Compound; Symmetry; Functional; Mean imaginary relative permittivity ε″ due to interband transitions in the 800–2500 nm range; Average 700–1350 nm optical absorption per particle volume for a small spherical nanoparticle in water [μm² per μm³]; Average 400–700 nm optical absorption per particle volume for a small spherical nanoparticle in water [μm² per μm³]
Ga2Sb2Te5; P-3m1; DFT (r2SCAN); 39.8; 3.0; 9.6
CrV2Te4; Cm; r2SCAN+rVV10; 13.4; 6.0; 10.7
Mg13Ir3; R-3c; DFT (r2SCAN); 37.4; 6.8; 18.7
Zr2Se3; C2/m; DFT (r2SCAN); 15.1; 13.2; 19.9
PtSi2; Pnnm; DFT (r2SCAN); 16.1; 8.2; 5.9
Hf6PtAl2; P-62m; DFT (r2SCAN); 25.1; 5.7; 12.3
ZrAuGa; P-6m2; DFT (r2SCAN); 18.3; 3.4; 12.0
D019 Ti3Ga; P63/mmc; DFT (r2SCAN); 49.3; 5.0; 13.9